Ru (0001), bare, reaction [C5H6O2]H* + HfCl4 → [C5H6O2]HfCl3* + HCl at a full inhibitor layer of acetylacetone (enol) (bound by Hacac → C5H7O2* + ½ H2; 2.5 per nm²), simulation cell cross-section 1.57 nm²
functional: r²SCAN+rVV10
remark: not checked against measurements
transition-state energy (relative to the separated reactants): 0.13 eV
activation barrier (from the adsorbed state): 1.46 eV
reaction energy (from the separated reactants to the separated products): -0.70 eV

amorphous Si3N4 with 4.3 NH2 and 4.3 NH per 100 Å² of surface, reaction N-H* + Ru(EtCp)2 → N-Ru(EtCp)* + EtCpH (Ru(EtCp)2 = bis(ethylcyclopentadienyl)ruthenium) at a full inhibitor layer of dichlorodimethylsilane (bound by SiMe2Cl2 + H* → SiC2H6Cl* + HCl; 2.6 per nm²), less one molecule per cell,, simulation cell cross-section 1.16 nm²
functional: HSE06-D3(BJ)//r²SCAN+rVV10
remark: not checked against measurements; its edge-sharing tetrahedra may be unusually reactive; one patch of a glass that a learned potential made; the slab has a lower form
transition-state energy (relative to the separated reactants): 2.02 eV
activation barrier (from the adsorbed state): 3.03 eV
shift of the transition-state energy by the inhibitor (inhibited less uninhibited surface, each at its best site): 0.34 eV
reaction energy (from the separated reactants to the adsorbed products): 0.97 eV
reaction energy (from the separated reactants to the separated products): 1.91 eV

methylated a-SiO2 (SiOCH model) with 2.8 Si-CH3 and 1.4 OH per nm², reaction C-H* + RuO4 → C-(RuO4·H)* at a full inhibitor layer of butanoic acid (bound by nPrCOOH + OH* → C4H7O2* + H2O; 0.7 per nm²), simulation cell cross-section 1.45 nm²
functional: optB88-vdW//r²SCAN+rVV10
remark: not checked against measurements; one patch of a glass that a learned potential made; the slab may have a lower form
transition-state energy (relative to the separated reactants): 0.76 eV
activation barrier (from the adsorbed state): 1.21 eV
shift of the transition-state energy by the inhibitor (inhibited less uninhibited surface, each at its best site): 0.07 eV
reaction energy (from the separated reactants to the adsorbed products): -0.76 eV

W (110), bare, reaction HfCp(NMe2)3 → C11H22HfN3* + H* (by C-H scission; HfCp(NMe2)3 = (cyclopentadienyl)tris(dimethylamido)hafnium) at a full inhibitor layer of benzenethiol (bound by PhSH → C6H5* + S* + ½ H2; 2.0 per nm²), less one molecule per cell,, simulation cell cross-section 1.48 nm²
functional: r²SCAN+rVV10
remark: not checked against measurements
transition-state energy (relative to the separated reactants): -1.02 eV
activation barrier (from the adsorbed state): 0.76 eV
shift of the transition-state energy by the inhibitor (inhibited less uninhibited surface, each at its best site): 2.19 eV
reaction energy (from the separated reactants to the adsorbed products): -1.94 eV

a-WO3 with 4.1 OH/nm² (W native oxide model), reaction O-H* + MoO2Cl2 → O-MoO2Cl* + HCl at a full inhibitor layer of acetic acid (bound by AcOH + OH* → C2H3O2* + H2O; 3.4 per nm²), simulation cell cross-section 1.46 nm²
functional: r²SCAN+rVV10
remark: not checked against measurements; an unconfirmed saddle; one patch of a glass that a learned potential made
transition-state energy (relative to the separated reactants): 0.56 eV
activation barrier (from the adsorbed state): 1.49 eV
shift of the transition-state energy by the inhibitor (inhibited less uninhibited surface, each at its best site): 0.85 eV

amorphous HfO2 surface bearing 6.7 OH groups per nm², reaction O-H* + Hf(MeCp)2Me(OMe) → O-Hf(MeCp)2(OMe)* + CH4 (Hf(MeCp)2Me(OMe) = methoxo(methyl)bis(methylcyclopentadienyl)hafnium) at a full inhibitor layer of bis(dimethylamino)dimethylsilane (bound by SiMe2(NMe2)2 + H* → SiC4H12N* + C2H7N; 1.7 per nm²), less one molecule per cell,, simulation cell cross-section 1.19 nm²
functional: optB88-vdW//r²SCAN+rVV10
remark: not checked against measurements; a spectator ligand has slipped on or left its metal; one patch of a glass that a learned potential made
transition-state energy (relative to the separated reactants): 0.05 eV
activation barrier (from the adsorbed state): 1.75 eV
shift of the transition-state energy by the inhibitor (inhibited less uninhibited surface, each at its best site): 0.69 eV
reaction energy (from the separated reactants to the adsorbed products): -2.37 eV
reaction energy (from the separated reactants to the separated products): -2.08 eV

amorphous Al2O3 surface bearing 7.2 OH groups per nm², reaction MoCl5 → MoCl5* (between the inhibitors) at a full inhibitor layer of bis(dimethylamino)dimethylsilane (bound by SiMe2(NMe2)2 + H* → SiC4H12N* + C2H7N; 1.8 per nm²), simulation cell cross-section 1.11 nm²
functional: r²SCAN+rVV10
remark: not checked against measurements; one patch of a glass that a learned potential made; the slab has a lower form; the top may be a constrained point on the way into the layer
transition-state energy (relative to the separated reactants): -0.54 eV
activation barrier (from the adsorbed state): 0.14 eV

Mo (110), bare, reaction MoCl5 → MoCl4* + Cl* at a full inhibitor layer of pyrrole (bound by pyrrole → C4H4N* + ½ H2; 4.6 per nm²), simulation cell cross-section 1.54 nm²
functional: r²SCAN+rVV10
remark: not checked against measurements; the inhibitors move aside, over an unknown barrier; the top may be a constrained point on the way into the layer
transition-state energy (relative to the separated reactants): -0.88 eV